Simulation summary

r²SCAN+rVV10 run on Mg6TiO8 (Fm-3m), +1.5% uniaxial strain along [001] finished: volume = 9.9 Å³ per atom
HSE06+D3 run on BeSe (P4/nmm) finished: volume = 18.7 Å³ per atom
r2SCAN run on Ba2GeO4 (I4/mmm) finished: volume = 14.9 Å³ per atom
PBEsol run on Ti5S4 (I4/m) finished: volume = 15.9 Å³ per atom
r2SCAN run on TiV2Mo (Fm-3m) finished: volume = 14.7 Å³ per atom
r2SCAN run on MgCd2Hg2Te5 (Imm2) finished: volume = 35.0 Å³ per atom
PET-OMat-S (machine-learned potential) run on YAlN2 (P3m1) finished: volume = 14.5 Å³ per atom
r²SCAN0 run on Rb2MnCl5Br (I4mm) finished: volume = 27.8 Å³ per atom
r²SCAN+D3(BJ) run on Ga3Al2N4P (R3m), +0.5% isotropic strain within the (10-10) plane finished: volume = 12.4 Å³ per atom
WC run on Lu2GaTe (R-3m) finished: volume = 24.8 Å³ per atom
vdW-DF2 run on RbCsMgBr3Cl (Imm2) finished: volume = 35.7 Å³ per atom
SCAN+rVV10 run on MnAl (Pm-3m), +1% isotropic strain within the (111) plane finished: volume = 14.0 Å³ per atom